Computed values

Compound  Symmetry  Case  Method  Remark  τ [GPa]
ordered Ba0.5Sr0.5TiO3  I4mm, no. 107  +3% [001]/[100] shear strain  SevenNet-0 (machine-learned potential)  -  2.168
cubic BaTiO3  Pm-3m  +2.25% shear strain between [110] and [001]  PBE  -  2.680
ordered Hf0.25Ti0.75O2  P-4m2, no. 115  +2.25% [110]/[001] shear strain  MACE-MPA-0 (machine-learned potential)  -  0.992
lanthanum nickel oxide La2NiO4  Fmmm, no. 69  +6.75% [001]/[110] shear strain  MACE-MPA-0 (machine-learned potential)  -  5.007
SnWO5  Pm  +1.5% shear strain between [001] and [010]  PET-OMAD-S+D3(BJ) (machine-learned potential)  -  0.633
chalcopyrite copper indium diselenide  -  +2.25% [100]/[001] shear strain  PBEsol  doubtful  0.716
Sr2NiMoO6  Fm-3m  +3% shear strain between [001] and [110]  PBEsol  -  2.342
platinum copper arsenide PtCu3As2  P-4m2, no. 115  +1.5% [001]/[110] shear strain  LDA  doubtful  0.139
potassium tantalum niobium oxide K3TaNb2O9  P4mm, no. 99  +3% [110]/[001] shear strain  PBEsol  -  2.610
intermetallic W2RuAl5  P4/mmm, no. 123  +3.38% [100]/[001] shear strain  MACE-MPA-0 (machine-learned potential)  -  2.671
aluminum indium gallium arsenide AlIn2Ga3As6  Cm, no. 8  +3.6% [001]/[010] shear strain  PBE  -  1.291
CsCNS  Pnma, no. 62  +3.6% [010]/[001] shear strain  PBEsol+D3(BJ)  -  0.085
Ge3Si2C  Cm, no. 8  +4.5% [001]/[010] shear strain  PBEsol  -  1.869
Hg2MgSeTe2  P3m1, no. 156  +2.25% [0001]/[11-20] shear strain  LDA  -  0.267
intermetallic RhCuAl2  Fm-3m, no. 225  +2.25% [001]/[110] shear strain  PBE  doubtful  2.033
CuCo2Ni  Pmm2  +2.25% shear strain between [100] and [001]  PBE  doubtful  1.592